PBE run on orthorhombic Ni₂GeSi(100) in No. 31, thickness t = 5.1 Å finished: specific surface energy = 1.55 J/m^2
PBEsol run on orthorhombic indium gallium antimonide (In₄GaSb₅) in No. 44, (100) facet, thickness t = 4.6 Å finished: specific surface energy = 0.40 J/m^2
PBE run on tetragonal ruthenium cobalt silicide (RuCoSi₂) in No. 123, (110) facet, thickness t = 8.2 Å finished: specific surface energy = 1.12 J/m^2
PBE run on cubic Au(110) in No. 225, thickness t = 10.1 Å (remark: doubtful: it includes the strain energy of another functional's geometry) finished: specific surface energy = 0.86 J/m^2 [experiment: Au (Fm-3m): mean surface energy = 1.37 J/m² (in ultra high vacuum or helium)]
PBE run on wurtzite AlN(101̄0), thickness t = 13.5 Å finished: specific surface energy = 2.13 J/m^2
PBE run on monoclinic Sc₂TiSiO₇(010) in No. 8, thickness t = 13.0 Å (remark: doubtful: it includes the strain energy of another functional's geometry) finished: specific surface energy = 1.19 J/m^2
PBEsol run on rhombohedral lithium scandium telluride (LiScTe₂) in No. 160, (112̄0) facet, thickness t = 4.6 Å finished: specific surface energy = 0.11 J/m^2
rigid-ion Morse (force field) run on rhombohedral magnesium zinc oxide (MgZnO₂) in No. 166, (112̄0) facet, thickness t = 4.6 Å finished: specific surface energy = 2.01 J/m^2
r2SCAN run on orthorhombic TiMo₂ intermetallic in No. 69, (010) facet, thickness t = 4.6 Å (remark: doubtful: it includes the strain energy of another functional's geometry) finished: specific surface energy = 2.64 J/m^2
PET-OMAD-S (machine-learned potential) run on trigonal GeSiCSn(112̄0) in No. 156, thickness t = 5.6 Å finished: specific surface energy = 1.07 J/m^2
EAM (force field) run on orthorhombic WMo intermetallic in No. 65, (010) facet, thickness t = 4.4 Å finished: specific surface energy = 2.36 J/m^2
WC run on tetragonal tungsten molybdenum nitride (WMoN) in No. 109, (110) facet, thickness t = 6.0 Å (remark: doubtful: it includes the strain energy of another functional's geometry) finished: specific surface energy = 3.01 J/m^2
WC run on rhombohedral In₂CO(112̄0) in No. 160, thickness t = 3.7 Å (remark: doubtful: it includes the strain energy of another functional's geometry) finished: specific surface energy = 0.90 J/m^2
PBEsol run on rhombohedral cobalt aluminum oxide (CoAlO₃) in No. 148, (0001) facet, thickness t = 12.9 Å finished: specific surface energy = 1.64 J/m^2
MACE-MPA-0 (machine-learned potential) run on rhombohedral indium gallium aluminum arsenide (In₂GaAl₂As₅) in No. 160, (112̄0) facet, thickness t = 4.1 Å finished: specific surface energy = 0.47 J/m^2
r2SCAN+SOC run on tetragonal calcium zinc bismuth fluoride (CaZnBiF) in No. 129, (100) facet, thickness t = 8.4 Å (remark: doubtful: it includes the strain energy of another functional's geometry) finished: specific surface energy = 0.44 J/m^2